Simulation summary

r2SCAN predicts that Sr2Rh12Si7 in P-6, no. 174 has a plasma frequency of 2.06 eV, a rms Fermi velocity of 2.28 ×10⁵ m/s, a resistivity times mean free path of 28.8 ×10⁻¹⁶ Ω m², a lowest plasma frequency of 1.75 eV, a highest plasma frequency of 2.56 eV and a resistivity times mean free path along best axis of 17.6 ×10⁻¹⁶ Ω m². r2SCAN gives La2Pt3AuAl4 in P-4m2, no. 115 a plasma frequency of 4.46 eV, a rms Fermi velocity of 4.67 ×10⁵ m/s, a resistivity times mean free path of 12.5 ×10⁻¹⁶ Ω m², a lowest plasma frequency of 2.98 eV, a highest plasma frequency of 5.04 eV and a resistivity times mean free path along best axis of 9.84 ×10⁻¹⁶ Ω m². r2SCAN+U gives Ca2FeIrO6 in C2/m, no. 12 a plasma frequency of 2.20 eV, a rms Fermi velocity of 2.85 ×10⁵ m/s, a resistivity times mean free path of 30.8 ×10⁻¹⁶ Ω m², a lowest plasma frequency of 2.10 eV, a highest plasma frequency of 2.31 eV and a resistivity times mean free path along best axis of 27.9 ×10⁻¹⁶ Ω m². r2SCAN predicts that V3Ni20B6 in Fm-3m, no. 225 has a plasma frequency of 2.05 eV, a rms Fermi velocity of 1.48 ×10⁵ m/s, a resistivity times mean free path of 19.3 ×10⁻¹⁶ Ω m² and a spin polarisation of current of -7 %.